DFT results

Q: What does PW91 give for CaCd2ZnO4 (space group P3m1)?
A: The calculated band gap is 0.50 eV.

Task: estimate the HSE06@PBE result for SrAu2Se4 (space group I4_1/a).
Answer: calculated band gap 0.95 eV

Experiment gives unstrained CuAlTe2 (I-42d) a band gap of 2.06 eV.
Q: What does HSE06 hybrid DFT give for CuAlTe2 (space group I-42d) (+2.4% uniaxial strain along [110], other dimensions held)?
A: The calculated band gap is 1.82 eV.

Q: What does LAK give for Ca2NH (space group P-3m1)?
A: The calculated band gap is 1.96 eV.

Task: estimate the AM05 result for ordered Zn0.25Cd0.75S (space group Cm) (+1% uniaxial strain along [001]).
Answer: calculated band gap 1.31 eV

Q: What does DFT (PBEsol) give for Au4Li (space group R-3m)?
A: The calculated band gap is 0.00 eV.

Q: What does TPSS give for Sr2YVO6 (space group Fm-3m)?
A: The calculated band gap is 1.51 eV.

Task: estimate the PBE+D3(BJ) result for AsF5 (space group I4/m).
Answer: calculated band gap 3.68 eV